First-principles data

According to DFT (PBEsol), S at the Σ5 (210)[001] symmetric tilt grain boundary in bcc Mo (one solute atom per 0.89 nm²) (remark: only its sign in r2SCAN was checked against measurements) has a ΔW_sep per solute atom (Rice-Wang), as-cleaved solute site, negative for embrittlement of -1.52 eV. At the r2SCAN+rVV10+SOC level, N substituting for Se in an isolated 2H-WSe2 monolayer biaxially compressed by 2% (remark: such values missed their lab check) shows a (0/-) thermodynamic transition level above the valence band edge of 0.41 eV, a (0/-) thermodynamic transition level below the conduction band edge of 1.01 eV and a vacuum-aligned ε(0/-1) of -4.61 eV. At the hybrid DFT (HSE06) level, hydrogen interstitial near the heterointerface of an amorphous Hf0.5Zr0.5O2 film on amorphous SiO2 (depth of 0.1 Å in amorphous Hf0.5Zr0.5O2 from interface 1, 1 O neighbor(s) in charge state +1, 1 Hf neighbor(s) in charge state -1) (remark: one site in one model) shows a total spin magnetic moment (q = 0) of 1 μ_B, an IAO charge on the hydrogen atom (q = 0) of 0.01 e and a Hirshfeld spin on the main spin-bearing atom, H, q = 0 of 0.74 μ_B. According to ωB97M-V/SMD//B3LYP-D4, the aqueous cleavage of the Si-C bond of Si(OH)3-CH3 (a cluster model of a low-k organosilicate) by F⁻ (3 further explicit waters, etchant at 1 mol/L, associative path) (remark: this method missed its lab check) has a gas-phase electronic contribution to ΔG‡ at 25 °C of 24.8 kJ mol⁻¹, a ΔΔG‡_solv (continuum model, 25 °C) of 74.8 kJ mol⁻¹, a ΔZPE‡ at 25 °C of 1.4 kJ mol⁻¹, a finite-temperature enthalpy correction to the Gibbs free energy barrier (without ZPVE) at 25 °C of -3.6 kJ mol⁻¹ and a −TΔS‡ at 25 °C of 60.8 kJ mol⁻¹. According to r2SCAN+rVV10, the reaction Si-O + HCl → Si-Cl + H-O of one molecule with one Si-O bond in phosphosilicate glass with one P to eight Si (modelled as Si32P4O74) (at one 1.63 Å bond picked as typical, with the attacked Si bonded to 4 O, and the leaving O to 2 Si at an angle of 156° to the bond) (remark: this method missed its lab check on reaction energies; the glass is a bond-switching model) has an overall reaction energy from the free gas molecule and guest-free glass to the product (negative if downhill) of 0.60 eV. At the PBE0-D3(BJ) level, the gas-phase reaction InH2(OiPr) → InH(OiPr) + H (remark: not checked against measurements) shows a bond dissociation energy at 298 K (as an enthalpy) of 275.7 kJ mol⁻¹ and a reaction entropy at 298 K and 1 bar of 110 J/(mol K). At the r2SCAN+rVV10 level, an O atom (in ClHHfO; bonded to H and Hf, and to Hf of the surface) of the adsorbed product of the step (O)2HfCl2* + H2O → (O)2HfCl(OH)* + HCl (earlier: HfCl4 binds at O-H and loses Cl as HCl, then the grafted group loses Cl as HCl to another O-H) on hydroxylated monoclinic HfO2 (-111) facet with 2.3 terminal OH and 2.3 μ-OH groups per nm² (surface coverage 0.76 nm⁻²) (remark: the product may have lower forms) shows a bond distance R(O–H) of 0.97 Å, a bond distance R(O–Hf) of 2.02 Å, an interatomic distance of the O-Hf bond (adsorbate to substrate) of 2.31 Å and a height h above the top non-H atom of the adsorbate-free slab of 0.6 Å. According to PBE0-D3(BJ)//ωB97X-D3(BJ), the gas-phase dissociation SiMe3(OiPr) → SiMe3 + OiPr (remark: not checked against measurements) has a D_0 of 4.82 eV.